Computed values

Within r²SCAN+DMFT at 600 K with no U on the anions, paramagnetic, Ti11O14 in C2/m, monoclinic is found to have a lowest plasmon energy (DMFT, best-conducting or mean polarization) of 3.51 eV. NaBa3Ru2O9 in P63/mmc was studied in r²SCAN+DMFT at 600 K with no U on the anions, paramagnetic, where its lowest plasmon energy (DMFT, best-conducting or mean polarization) equals 1.39 eV. Within r²SCAN+DMFT at 600 K with no U on the anions, paramagnetic, Hf2TiN3 in I4/mmm, tetragonal is found to have a lowest plasmon energy (DMFT, best-conducting or mean polarization) of 3.27 eV.